Within r2SCAN, Cs2 Hf1 O3 (P21/c, monoclinic) is found to have a smallest separation between any hafnium atom and another atom of 1.897 Å.